First-principles data

Compound; Symmetry; Theory; Remark; Result
SrMgO2; P3121; r²SCAN; -; hole mass (harmonic mean over directions) 3.309 m_e
BiSbSeTe2; P2/m, monoclinic; r2SCAN+D3(BJ); -; "hole mass (harmonic mean over directions) 0.139 m_e; highest zone-centre vibration of the computed cell 172.2 cm⁻¹; energy of mixing from Sb2SeTe2 and Bi2SeTe2 in the R-3m structure 2.173 meV/atom"
LiLaSe2; P-3m1, trigonal; LDA; -; hole mass (harmonic mean over directions) 0.585 m_e
In3GaAlAs2Sb3; Cm; r²SCAN; doubtful: the gap is so narrow that the bands may be inverted; hole mass (harmonic mean over directions) 0.062 m_e
NaAlSe2S; Cm, monoclinic; HSE06; doubtful; hole mass (harmonic mean over directions) 0.218 m_e
BaPdO3; P6_322, hexagonal; SCAN+rVV10; -; hole mass (harmonic mean over directions) 2.172 m_e
Ba3TaN3; Cmcm; r²SCAN; -; hole mass (harmonic mean over directions) 0.953 m_e
vacancy-ordered double perovskite cesium zirconium bromide; -; LDA; doubtful; hole mass (harmonic mean over directions) 1.014 m_e
Tl2PbICl3; Cm; r²SCAN; doubtful: it relaxed to a cell whose proportions differ from the given one's by over 8%; "hole mass (harmonic mean over directions) 1.453 m_e; highest zone-centre vibration of the computed cell 186.4 cm⁻¹"
ScAlCl6; C2, monoclinic; r2SCAN+D3(BJ)-ATM+SOC; -; hole mass (harmonic mean over directions) 1.636 m_e
ordered Ca0.8Sr0.2O; I4/m, tetragonal; PBEsol; doubtful; hole mass (harmonic mean over directions) 0.838 m_e
RbTlSe; R3m, rhombohedral; r²SCAN; -; hole mass (harmonic mean over directions) 0.939 m_e
BeCu2SnSe2S2; C2, monoclinic; PBEsol+D3(BJ); -; hole mass (harmonic mean over directions) 0.223 m_e
CaSn2Se3; Immm; r²SCAN; -; hole mass (harmonic mean over directions) 0.143 m_e
Ag6N2O6SeS; R3, rhombohedral; HLE17; doubtful; hole mass (harmonic mean over directions) 2.593 m_e
Ca3SbBrCl2; P4/mmm, tetragonal; r²SCAN; -; "hole mass (harmonic mean over directions) 0.392 m_e; highest zone-centre vibration of the computed cell 264.3 cm⁻¹; energy of mixing from Ca3SbBr3 and Ca3SbCl3 in the Pm-3m structure 2.479 meV/atom"
half-Heusler HfRhBi; -; r²SCAN; -; hole mass (harmonic mean over directions) 0.225 m_e
Ba3Sc4O9; R-3; GAM; doubtful; hole mass (harmonic mean over directions) 1.641 m_e
MgZnZrTiN4; P2/m; PBEsol; doubtful; hole mass (harmonic mean over directions) 0.741 m_e
GaB2N2P; I-4m2; LDA; -; hole mass (harmonic mean over directions) 0.335 m_e
MgHfSiO5; C2/c, monoclinic; optB86b-vdW+U; doubtful; hole mass (harmonic mean over directions) 3.021 m_e
LiGaSbH; P3m1, trigonal; vdW-DF2; -; hole mass (harmonic mean over directions) 0.104 m_e
BeCdSn2P4; I-4, tetragonal; r²SCAN; -; "hole mass (harmonic mean over directions) 0.213 m_e; shear modulus (Hill average) 41.34 GPa; Young's modulus (Hill average) 104.1 GPa; elastic constant C11 107.8 GPa; elastic constant C12 53.00 GPa"
ordered Sc0.25In0.25Al0.5N; R-3m, rhombohedral; SCAN; -; hole mass (harmonic mean over directions) 0.691 m_e